Pd4Bi4Te3Se in R3 by SCAN (remark: doubtful: it includes the strain energy of another functional's geometry) → E_mix (ref. PdBiSe and PdBiTe, both P213) 6.921 meV per atom